DFT results

compound  space group  system  functional  calculated band gap [eV]
InGaSe2  -  2D sheet, uniaxially strained by +1% along a shortest lattice vector  HSE06@PBE  2.36
trigonal Ga6TeS2Se3  P321  -2.4% (0001) biaxial strain  HSE06@PBE  2.01
InAlPSb  P3m1  +2.25% biaxial strain in the (11-20) plane, other dimensions held  GGA-PBEsol  0.00
LaYAl2O6  P4/mmm  -  vdW-DF-cx  3.06
Hg2STe  P3m1  at 1.5 GPa  GGA-PBE  0.00
monoclinic SiGe2N4  P21/m  under +6.75% shear between [001] and [010]  revPBE  2.76
Ti2V2AlN3  P63mc  -  GGA-PBEsol  0.00
LaLuAl2O6  R32  +2.4% biaxial strain in the (0001) plane  HSE06@PBE  6.83
monoclinic Pd2Ni2SiGe3  Pm  -3% (001) biaxial strain  DFT-LDA  0.00
orthorhombic TiTaRuCo5  Pmm2  +2% (100) biaxial strain  r2SCAN meta-GGA  0.00
hexagonal NaLiS2  P63/mmc  +1.5% (0001) biaxial strain  GGA-PBEsol  0.98
SnGeTe2  Cm  +1.5% biaxial strain in the (001) plane  GGA-PBE  0.39